Computed values

monoclinic HfO₂, pair made of a H interstitial defect and a Ca substitutional on Hf, charge -1, C1 symmetry, local vibrational mode: the 3rd highest of 3, a bend or wag of H across its bond to O by HSE06 at r2SCAN's lattice (remark: may lie within the host's longitudinal optical band) → harmonic wavenumber ν̃ 839 1/cm
P21/c HfO₂ with 12.5% of the cations replaced by Sc, charge-balanced by O vacancies at 3.12% site concentration, epitaxially strained to the (001) plane of the polar phase at +2% biaxial strain, in its own lowest-energy orientation, single Hf₂₈Sc₄O₆₂ SQS by r2SCAN+rVV10 (remark: not checked against measurements) → average low-frequency dielectric constant at constant strain 16.8, clamped static ε⊥ with the long axis and the twofold axis in-plane 18.4, average high-frequency dielectric constant ε∞ 4.49, ε_min^S (static, smallest principal value) 14.6, intermediate principal component of the static permittivity tensor (clamped) 17.3, maximum principal value of the clamped static dielectric tensor (constant strain) 18.5
clean (0001) surface of cobalt, surface Co atom (bonded to H and 9 Co; level with the adsorbate-free surface's top heavy atom; one of 2 alike) beside reacted B2H6 (split into B2H5 (on Co) and H (on Co)), adsorbed at an areal density of 1.19/nm² by r2SCAN on r2SCAN+rVV10 geometries (remark: other products may be lower) → Bader charge on Co in the ground state 0.07 e, Q_Bader of Co (final state, incl. core-hole charge) -0.05 e, site-resolved Co spin moment in the electronic ground state 1.81 μB, Co local magnetic moment (spin part, with core hole) 0.46 μB
Al2Y in Fd-3m, Al on Y's site by r2SCAN + dilute-defect thermodynamics (remark: not checked against measurements) → apparent defect formation energy at 300 °C, stoichiometric composition 1.78 eV, effective formation energy at 300 °C with 0.2 at.% excess Al 0.00 eV, effective formation energy at 300 °C with 0.2 at.% excess Y 3.89 eV